Within HSE, Ta2VN3 (P63/mmc) is found to have a V/N of 9.9 Å^3/atom.